DFT results

Calculations on IrF2_ads on iridium (211) with optB88-vdW//rev-vdW-DF2 (remark: the same calculation in rev-vdW-DF2 missed its lab check; some starts fell apart, so it may be short-lived) yield a formation energy relative to Ir(s), HF(g) and H2(g) of 0.06 eV.

Calculations on substitutional C on the O site next to an O vacancy in hafnium zirconium oxide HfZrO4 (Pc) (polar orthorhombic phase, Hf and Zr in alternate (001) planes, charge +3, spin 1/2, on the O site with 1 Hf and 2 Zr at a mean 2.11 Å and the O site with 2 Hf and 1 Zr at a mean 2.11 Å, about C1 symmetry, nucleus: Hf with 5 O at 2.05 to 2.11 Å and 1 C at 2.19 Å, 2.19 Å from the atom with the most spin) with DD-PBE0 on HSE06 geometries (remark: the isotropic part lacks core polarization) yield an isotropic hyperfine coupling constant of ¹⁷⁷Hf of 122 MHz and a ¹⁷⁷Hf anisotropic hyperfine parameter b (A∥ = a + 2b) of 14.4 MHz.

Calculations on adsorbed H* on the (0001) facet of Ru (P63/mmc) (close-packed A step (square-faceted riser), non-reconstructed (01-19) vicinal with terraces of mean width 10.5 Å bounded alternately by A and B steps, H midway between steps at an fcc hollow site with 3 terrace Ru neighbors, line density 1 H per 8.1 Å of step) with DFT (PBEsol) yield a height h above the ideal (unrelaxed) terrace of 1.03 angstrom and a nearest H–Ru separation of 1.89 angstrom.

With harmonic transition-state theory on r2SCAN+rVV10//rev-vdW-DF2, we obtain for the MoO2Cl2 + Si → MoO2Cl + SiCl reaction with all species adsorbed on Mo(111) (remark: the same calculation in rev-vdW-DF2 missed its lab check on barriers; a lower minimum than the products' lies just after the saddle) a log10 of the reverse rate coefficient in s⁻¹ per surface site at 300 °C, for unit coverages of the reacting species of 13.1.